Computed values

[r²SCAN+rVV10] phosphosilicate glass (PSG) with P:Si = 1:8 (Si32P4O74 model), reaction P-O + H2 → P-H + H-O of one molecule with one P-O bond, at the transition state for a representative 1.55 Å P–O bond, attacked P coordinated by 4 O, leaving O by 1 P and 1 Si at 145° to the bond (remark: the glass is a bond-switching model; the highest of 2 saddles; the H passes by way of another atom; a higher saddle may lie on the way): Bader charge of the attacked P = 3.65 e, Bader charge of the leaving O = -1.59 e, Bader charge of the molecule's attacking H = -0.43 e, Bader charge of the transferred H = 0.46 e
[r²SCAN+rVV10] BPSG with an atomic ratio B:P:Si = 3:2:14 (modeled as Si28B6P4O75), reaction P=O + NH3 → P(NH2)-OH of one molecule with one P=O bond, at one 1.45 Å bond picked as typical, with the attacked P bonded to O at 1.45, O at 1.56, O at 1.56 and O at 1.58 Å, and the double bond's O to 1 P, at the transition state (remark: the glass is a bond-switching model): Bader charge of the attacked P = 3.72 e, Bader charge of the double bond's O = -1.42 e, Bader charge of the molecule's N = -1.43 e, Bader charge of the transferred H = 0.59 e